First-principles data

With r²SCAN, we obtain for the (100) facet of Al4Zn4Ag3 (P-1) (9.4 Å film) a vacuum work function of 4.36 eV.

With r²SCAN, we obtain for a neutral oxygen interstitial in TlRbO (C2/m) (36-atom cell) a maximum atomic displacement in the host lattice of 0.235 Å.

Calculations on a substitutional oxygen impurity at the chlorine site in K2SCl6 (Fm-3m) (1 in 24) with r²SCAN yield an a-axis length of 9.694 Å, an average distance from the dopant atom to the nearest neighboring atom of 1.445 Å and a per-atom volume change ΔV/V_0 of -1.145 %.

Calculations on Sc8As3PSe4 (R-3m) with r²SCAN+SOC yield an average DOS within approximately ±0.4 eV of the Fermi level of 0.410 states/eV per atom.

Calculations on a neutral oxygen interstitial in rhombohedral NbKO3 (35-atom cell) with PBE0@PBE yield a computed largest energy gap near the Fermi level of 4.597 eV and a computed HOMO-LUMO gap of 4.597 eV.

Calculations on S substituting for Se (next to 3 Y) in La3Y2Se6 (C2/m) (1 in 18) with LDA (remark: doubtful: it includes the strain energy of another functional's geometry) yield a substitution energy E_sub of -0.50 eV.

With PBEsol+DMFT, we obtain for a neutral H interstitial in W3CrCN3 (P3m1) (32-atom cell) a largest local d moment surviving at long times in the paramagnet of 0.637 μ_B and a largest instantaneous d-shell magnetic moment of 2.086 μ_B.

Calculations on the (11-20) facet of ZnRbP (P-6m2) (10.1 Å film) with LDA yield a computed lowest direct bandgap of 0.957 eV.

With PBEsol, we obtain for the (100) facet of KHI2 (I4/mcm) (11.8 Å film) a surface energy γ of 0.10 J/m2.

Calculations on a substitutional zirconium impurity at the vanadium site (site 2 of 2) in InV4C2Sb (P-6m2) (1 in 16) with PBEsol yield a substitution energy E_sub of -0.38 eV.

Calculations on Ag2HgGeS2Te2 (C2) with r²SCAN yield a volume per atom of 27.1 A^3/atom.

Calculations on the (110) surface of Hf4FeSi (P4/mcc) (9.0 Å film) with r²SCAN yield an average DOS within approximately ±0.2 eV of the Fermi level of 0.918 states/eV per atom.

With r²SCAN, we obtain for rutile (TiO2) a bulk modulus K of 236 GPa. Measurements on it find a bulk modulus of 210 GPa (rutile).

Calculations on the (11-20) facet of AuRbCsCl (R3m) (9.6 Å film) with vdW-DF-cx yield an electron affinity (EA) of 1.31 eV.

With r²SCAN, we obtain for the (110) facet of InNbZr2 (P4/mmm) (5.0 Å film) a vacuum work function of 4.14 eV.

Calculations on GaAlSe3 (Cc) with mBJ yield a computed energy band gap of 2.91 eV.

With HSE06, we obtain for the neutral scandium vacancy in IrTiSc (P31m) (27-atom cell) an average DOS within approximately ±0.4 eV of the Fermi level of 0.740 states/eV per atom.

With r²SCAN+rVV10, we obtain for MnSrTeO6 (P312) a harmonic average of the effective mass of holes over crystal directions of 2.778 m_e and a largest single-site spin moment (m_max) of 2.623 μ_B.

Calculations on Cd4Ba4P4Br3Cl (R3m) with rev-vdW-DF2 yield a computed energy band gap of 1.18 eV.

Calculations on ZnTi3N (Cmcm) with MS1 yield an average DOS within approximately ±0.4 eV of the Fermi level of 0.658 states/eV per atom.

Calculations on a substitutional tungsten impurity at the tantalum site in GaCrTaC (P-6m2) (1 in 8) with r²SCAN yield an average DOS within approximately ±0.4 eV of the Fermi level of 0.413 states/eV per atom, a spin polarisation in the vicinity of the Fermi level of 27.69 %, a total spin moment per cell of 15.86 μ_B and a largest single-site spin moment (m_max) of 2.164 μ_B.

With HSE06, we obtain for NaLi3Ti4Ir4Sn4 (P-43m) a ΔE_f of -0.74 eV per atom.

Calculations on the (100) facet of CuAuSr2 (P2_1/m) (11.5 Å film) with r²SCAN+SOC yield a vacuum work function of 2.94 eV.

Calculations on the (010) facet of Mo2WTa2 (Fmm2) (4.6 Å film) with MS0 (remark: doubtful: it includes the strain energy of another functional's geometry) yield a surface energy γ of 2.94 J/m2.